DFT results

When HoHg(100) [Pm$\bar{3}$m] on top of BaTe(100) [Fm$\bar{3}$m] is calculated with r²SCAN+rVV10 (remark: this method failed a lab check: work of separation), the work of separation is 0.822 J/m².
When ScNbO$_4$(010) [P2/c] on top of Na$_2$PtO$_2$(011) [Immm] is calculated with r²SCAN+rVV10, the work of separation is 1.14 J/m², the shortest distance across is 2.13 Å and the interface dipole is 2.21 eV.
When Ti$_2$AlC(0001) [P6$_3$/mmc] on top of LaZn(110) [Pm$\bar{3}$m], fit 2 is calculated with r²SCAN+rVV10, the work of separation is 2.76 J/m², the shortest distance across is 2.72 Å and the contact potential is 1.67 eV.
We ran r²SCAN+rVV10 on a Mo(110) coating on polar orthorhombic hafnia-type HfO$_2$(110) (remark: this method failed a lab check: a work of adhesion's change between two substrates) and found that its work of separation is 1.98 J/m², its work of adhesion (at most twice the metal's surface energy) is 1.98 J/m² and its contact angle is 114 degrees.
When Pnnm FeAs2(010) on R-3 ZnPdF6(01-12) is calculated with r²SCAN+rVV10, the work of separation is 1.68 J/m², the shortest distance across is 1.74 Å and the interface dipole is -2.60 eV.
We ran r²SCAN+rVV10 on Ag(110) [Fm$\bar{3}$m] on top of RbErS$_2$(10$\bar{1}$4) [R$\bar{3}$m], fit 3 (remark: this method failed a lab check: work of separation) and found that its work of separation is 0.695 J/m².
When HfRu(100) [Pm$\bar{3}$m] on top of Mo$_3$Ga(100) [Pm$\bar{3}$n], fit 2 is calculated with r²SCAN+rVV10, the work of separation is 4.27 J/m², the shortest distance across is 2.27 Å and the contact potential is -0.0563 eV.
We ran r²SCAN+rVV10 on Pnma SrH2(100) on F-43m ZnS(110) and found that its work of separation is 1.03 J/m², its shortest distance across is 1.62 Å and its interface dipole is -1.59 eV.
When Rh(110) [Fm$\bar{3}$m] on top of CaF$_2$(110) [Fm$\bar{3}$m] is calculated with r²SCAN+rVV10 (remark: this method failed a lab check: work of separation), the work of separation is 1.26 J/m².
When LaSF(001) [P4/nmm] on top of CaI$_2$(0001) [P$\bar{3}$m1] is calculated with r²SCAN+rVV10, the work of separation is 0.230 J/m², the shortest distance across is 3.79 Å and the interface dipole is 0.460 eV.
We ran r²SCAN+rVV10 on Fd-3m ZnAl2S4(110) on F-43m BN(110) and found that its work of separation is 0.362 J/m², its shortest distance across is 1.98 Å and its interface dipole is 0.166 eV.
We ran r²SCAN+rVV10 on Hf$_2$S(0001) [P6$_3$/mmc] on top of Ti$_2$C(111) [Fd$\bar{3}$m] and found that its work of separation is 4.77 J/m², its shortest distance across is 2.28 Å and its contact potential is -0.769 eV.
We ran r²SCAN+rVV10 on La$_2$O$_3$(110) [Ia$\bar{3}$] on top of NaBr(110) [Fm$\bar{3}$m] and found that its work of separation is 0.711 J/m², its shortest distance across is 2.23 Å and its interface dipole is -0.729 eV.
We ran r²SCAN+rVV10 on Cu$_2$SnTe$_3$(101) [Imm2] on top of Ge$_2$As$_2$Te$_5$(0001) [P$\bar{3}$m1] (remark: this method failed a lab check: work of separation) and found that its work of separation is 0.477 J/m².
When NbRu(111) [P4/mmm] on top of Si$_3$N$_4$(10$\bar{1}$0) [P31c] is calculated with r²SCAN+rVV10 (remark: this method failed a lab check: work of separation), the work of separation is 3.71 J/m².
We ran r²SCAN+rVV10 on Ag(001) on HfO2(101) (tetragonal zirconia structure) (remark: this method failed a lab check: a work of adhesion's change between two substrates) and found that its work of separation is 0.730 J/m², its work of adhesion (at most twice the metal's surface energy) is 0.734 J/m² and its contact angle is 116 degrees.
When ZrO$_2$(110) [Pca2$_1$] on top of CuGaS$_2$(110) [I$\bar{4}$2d], fit 2 is calculated with r²SCAN+rVV10, the work of separation is 1.36 J/m², the shortest distance across is 1.86 Å and the interface dipole is -1.86 eV.
When I-42d CuGaS2(110) on Fm-3m LiBr(110) is calculated with r²SCAN+rVV10, the work of separation is 0.681 J/m², the shortest distance across is 2.52 Å and the interface dipole is 0.880 eV.
When PrPt$_2$(111) [Fd$\bar{3}$m] on top of Ti$_5$Se$_4$(100) [I4/m] is calculated with r²SCAN+rVV10, the work of separation is 1.61 J/m², the shortest distance across is 2.34 Å and the contact potential is 0.532 eV.
When CaBr$_2$(010) [Pnnm] on top of YScO$_3$(100) [Pnma] is calculated with r²SCAN+rVV10, the work of separation is 0.947 J/m², the shortest distance across is 2.26 Å and the interface dipole is 1.37 eV.
We ran r²SCAN+rVV10 on GdAlO$_3$(001) [Pnma] on top of BaSnO$_3$(110) [Pm$\bar{3}$m], fit 2 and found that its work of separation is 2.01 J/m², its shortest distance across is 1.84 Å and its interface dipole is 0.740 eV.
When LaCuO$_2$(01$\bar{1}$2) [R$\bar{3}$m] on top of ZrO$_2$(111) [P2$_1$/c] is calculated with r²SCAN+rVV10, the work of separation is 1.39 J/m², the shortest distance across is 2.11 Å and the interface dipole is -1.48 eV.
We ran r²SCAN+rVV10 on Cmcm YGe3(010) on Cmc21 Ca3Ti2O7(100) (remark: this method failed a lab check: work of separation) and found that its work of separation is 2.27 J/m².
When NbN(10$\bar{1}$0) [P$\bar{6}$m2] on top of InSe(0001) [P$\bar{6}$m2] is calculated with r²SCAN+rVV10 (remark: this method failed a lab check: work of separation), the work of separation is 0.312 J/m².
When TiS$_2$(0001) [P$\bar{3}$m1] on top of MgO(100) [Fm$\bar{3}$m] is calculated with r²SCAN+rVV10, the work of separation is 0.446 J/m², the shortest distance across is 2.87 Å and the interface dipole is 0.590 eV.
We ran r²SCAN+rVV10 on ZrN(100) [Fm$\bar{3}$m] on top of W(100) [Im$\bar{3}$m] and found that its work of separation is 6.42 J/m², its shortest distance across is 2.18 Å and its contact potential is -2.12 eV.
We ran r²SCAN+rVV10 on CrB(010) [Cmcm] on top of TiSi$_2$(111) [Fddd], fit 2 and found that its work of separation is 4.02 J/m², its shortest distance across is 2.05 Å and its contact potential is -0.308 eV.
We ran r²SCAN+rVV10 on Pd(110) [Fm$\bar{3}$m] on top of Ag$_3$AsS$_4$(010) [Pmn2$_1$] (remark: this method failed a lab check: work of separation) and found that its work of separation is 2.34 J/m².
When C2/m Ni3Sn4(001) on Fm-3m CrN(100) is calculated with r²SCAN+rVV10 (remark: this method failed a lab check: work of separation), the work of separation is 1.90 J/m².
When Pm-3m PdCu3(110) on P-6m2 WC(11-20), fit 4 is calculated with r²SCAN+rVV10, the work of separation is 3.74 J/m², the shortest distance across is 1.98 Å and the contact potential is -0.363 eV.
We ran r²SCAN+rVV10 on Fe(110) on LaGaO3(100) (orthorhombic perovskite structure) (remark: this method failed a lab check: a work of adhesion's change between two substrates) and found that its work of separation is 2.11 J/m², its work of adhesion (at most twice the metal's surface energy) is 2.11 J/m² and its contact angle is 105 degrees.
We ran r²SCAN+rVV10 on NiSi(001) [Pnma] on top of LiRhO$_2$(0001) [R$\bar{3}$m] (remark: this method failed a lab check: work of separation) and found that its work of separation is 1.13 J/m².